First-principles data

tetragonal Mg₃Pd₆Ga₂Sb (I4/mmm), (001) face / RPBE / energy of chlorine adsorption with the revised Perdew–Burke–Ernzerhof (RPBE) functional -0.01 eV
hexagonal TiBeSi (P6₃/mmc), (101̄4) face, slab: large / RPBE / energy of chlorine adsorption with the revised Perdew–Burke–Ernzerhof (RPBE) functional -2.07 eV / DFT-RPBE OH adsorption energy -1.83 eV / difference in adsorption energy (Cl minus OH) calculated with the RPBE functional -0.24 eV
rhombohedral NiBe₃Zn₂ (R3̄m), (101̄1) face / RPBE / energy of chlorine adsorption with the revised Perdew–Burke–Ernzerhof (RPBE) functional -1.64 eV / DFT-RPBE OH adsorption energy -1.36 eV / difference in adsorption energy (Cl minus OH) calculated with the RPBE functional -0.29 eV
triclinic Ti₄N₅ (P1̄), slab: large / RPBE / energy of chlorine adsorption with the revised Perdew–Burke–Ernzerhof (RPBE) functional -0.84 eV
CoTeSe (Pca21), (010) surface, slab: large / RPBE / energy of chlorine adsorption with the revised Perdew–Burke–Ernzerhof (RPBE) functional -0.16 eV
monoclinic Cu₂₉Be₃Ge₄ (Cm), (001) face / RPBE / energy of chlorine adsorption with the revised Perdew–Burke–Ernzerhof (RPBE) functional -1.11 eV / DFT-RPBE OH adsorption energy -1.51 eV / difference in adsorption energy (Cl minus OH) calculated with the RPBE functional 0.40 eV
cubic Ni₂Zn₃Si (Fd3̄m), (100) face / RPBE / energy of chlorine adsorption with the revised Perdew–Burke–Ernzerhof (RPBE) functional -1.00 eV / DFT-RPBE OH adsorption energy -0.30 eV / difference in adsorption energy (Cl minus OH) calculated with the RPBE functional -0.70 eV
Ni12Ge4BTe7 (R3m), (0001) surface, slab: large / RPBE / energy of chlorine adsorption with the revised Perdew–Burke–Ernzerhof (RPBE) functional -0.94 eV / DFT-RPBE OH adsorption energy -1.30 eV / difference in adsorption energy (Cl minus OH) calculated with the RPBE functional 0.36 eV